1. Ba-Sr-In-Al compound Ba2Sr3InAl5 (P-6m2), (10-11) facet, top layer Al, then Sr: DFT (r2SCAN) E_vac − EF 2.70 eV
2. alpha-SnF2 (C2/c), (110) surface, ending in Sn over F and SnF3, from the bulk band edges: hybrid DFT (HSE06) E_vac − E_VBM 5.92 eV